First-principles data

Within r²SCAN+D3(BJ), WMo2S3Se3 (space group Cm) is found to have a direction-averaged hole mass m_h (harmonic mean) of 0.789 m₀. Mg5ZnS2Se3Te (space group Pm) was studied in r2SCAN, where its direction-averaged hole mass m_h (harmonic mean) equals 0.561 m₀ and its enthalpy of mixing ΔH_mix from the Pm end members Zn6S2Se3Te and Mg6S2Se3Te equals 15.07 meV atom⁻¹. Li2BaMgAsPO8 (space group P3) was studied in PBEsol (remark: doubtful), where its direction-averaged hole mass m_h (harmonic mean) equals 3.304 m₀. In3GaAlP5 (space group Imm2) was studied in PBEsol, where its direction-averaged hole mass m_h (harmonic mean) equals 0.191 m₀, its G_VRH equals 37.62 GPa, its E_Hill equals 96.44 GPa, its Poisson's ratio (Hill) equals 0.282 and its Vickers hardness (empirical model) equals 5.681 GPa. In3AlGaN5 (space group Cm) was studied in PBEsol, where its direction-averaged hole mass m_h (harmonic mean) equals 0.170 m₀ and its enthalpy of mixing ΔH_mix from the Cm end members In3Ga2N5 and In3Al2N5 equals 0.691 meV atom⁻¹. Within LDA, SnGeSi4 (space group Imm2) (remark: doubtful: the gap is so narrow that the bands may be inverted) is found to have a direction-averaged hole mass m_h (harmonic mean) of 0.134 m₀. 3R-MoSe2 (space group R3m) was studied in optB88-vdW, where its direction-averaged hole mass m_h (harmonic mean) equals 0.935 m₀. As measured, MoSe2 (phase not stated) has a hole mass of 0.75 m_e (monolayer, spin-resolved, heavier of two spin-split valence bands). Within PBEsol, defect chalcopyrite ZnGa2Se4 is found to have a direction-averaged hole mass m_h (harmonic mean) of 0.266 m₀ and a highest zone-center phonon frequency of the computed cell of 253.6 cm-1. La2B4O8BrCl (space group P1) was studied in PBEsol+D3, where its direction-averaged hole mass m_h (harmonic mean) equals 1.971 m₀ and its enthalpy of mixing ΔH_mix from the P-1 end members LaB2O4Cl and LaB2O4Br equals 1.147 meV atom⁻¹. Within r²SCAN+rVV10, Hf2GeSiO8 (space group I-4) (remark: doubtful) is found to have a direction-averaged hole mass m_h (harmonic mean) of 1.464 m₀. Within PBEsol, Sc4AlGa3O12 (space group R3) (remark: doubtful) is found to have a direction-averaged hole mass m_h (harmonic mean) of 2.422 m₀. Within r2SCAN, LuInTa2O8 (space group P2) (remark: doubtful) is found to have a direction-averaged hole mass m_h (harmonic mean) of 1.578 m₀.